{"compound": "non-crystalline InGaZnO4", "system": "Zn atom (bonded to 4 O; 3.83 Å from the defect) at interstitial H (charge +1; as a hydroxyl; nearest metals Zn at 2.3 Å, Ga at 2.5 Å, Zn at 2.6 Å, Ga at 2.7 Å and Zn at 3.4 Å)", "method": "LAK on r²SCAN geometries", "remark": "such values missed their lab check; a learned potential made the glass", "⁶⁷Zn quadrupolar coupling constant C_Q [MHz]": 30.6}